Simulation summary

otherwise hydrogen-terminated diamond(110), reaction B(CH3)3(g) → B(CH3)2* + CH3* (dissociative adsorption) at two bonded surface atoms (bare C and bare C), 1.07 nm² simulation cell / r2SCAN+rVV10 (remark: this method missed its lab check on barriers; a higher saddle may lie on the way) / activation energy from the adsorbed state 1.29 eV / transition-state energy relative to the separated reactants 0.86 eV / activation energy for the back reaction 1.55 eV / overall barrier height, largest energy difference between any state and a later, higher one 1.29 eV
interfacial Nb in the Ru(0001)/β-Si3N4(0001) coincidence-lattice supercell, one impurity atom per 1.58 nm², near-coincidence match of 25:3 surface cells, in-plane rotation 30°, misfit accommodated by straining Si3N4 2.6% and 2.6% / DFT-PBEsol (remark: not checked against measurements; an idealized interface, with no sites tried inside the Si3N4) / segregation energy at the preferred site with respect to the substitutional position in bulk Ru (negative = exothermic) -1.11 eV